Computed values

Ra₅Hf₁₂N₁₈ [No. 162] / DFT-r2SCAN / shear modulus: 98 GPa / Young's modulus: 244 GPa
pyrochlore Hg₂Ta₂O₇, (211) facet / r2SCAN+rVV10 (remark: may be polar) / surface energy: 1.52 J/m²
Sr₇HgO₈ [No. 225] / DFT-r2SCAN / shear modulus: 43 GPa / Young's modulus: 112 GPa
WIr [Pmma], (001) surface / DFT-r2SCAN (remark: on the W side of (001), with the saddle 0.64 eV below the gas) / barrier to splitting gaseous H2O in r2SCAN: 0.00 eV